Calculated properties

r²SCAN predicts that rhombohedral AuFePd₂ in R3m, rhombohedral has a nearest-neighbour Fe–Pd distance of 2.60 Å and a d_NN(Au–Au) of 2.79 Å.

r2SCAN+U+rVV10 predicts that monoclinic Br₆CrK₂Sn in P2₁/c, monoclinic has a magnitude of m_s(Cr) with SOC of 3.57 Bohr magnetons and a net spin moment with SOC of 4.00 μB per formula unit.

r²SCAN gives cubic PdRh₅Te₈ in F4̄3m, cubic a Pd 4d orbital occupancy per atom of 9.3, a mean energy of the filled palladium 4d states measured from the Fermi level of -2.86 eV, a Rh 4d orbital occupancy per atom of 8.4, a mean energy of the filled rhodium 4d states measured from the Fermi level of -2.58 eV, a Te 5s orbital occupancy per atom of 1.8 and a mean energy of the filled tellurium 5s states measured from the Fermi level of -11.75 eV.

r2SCAN+rVV10 gives TeSe in I4/m a ΔH_f of 0.12 eV atom⁻¹.

HSE06 predicts that Tutton salt Rb₂Mg(SeO₄)₂·6H₂O has a calculated band gap of 6.24 eV.

r²SCAN predicts that monoclinic Ca₂GeIn₃Ir₂ in Cm, monoclinic has a hyperbolic window width of 0.00 eV and an interband ε_2 averaged over 800–2500 nm of 29.

r2SCAN shifted to the HSE06 gap gives tetragonal magnesium germanium nitride (MgGeN₂) in I4̄2d, tetragonal a refractive index in the long-wavelength limit of 2.11, a high-frequency relative permittivity of 4.46, a n(589 nm) of 2.17, a double refraction at long wavelengths of 0.043, an optical anisotropy Δn (589 nm) of 0.050 and an Abbe number V_d of 29.

r²SCAN predicts that rhombohedral BiCZr₂ in R3m, rhombohedral has an imaginary part of the dielectric constant due to interband transitions at 3 eV of 13 and an imaginary part of the dielectric constant due to interband transitions at 5 eV of 11.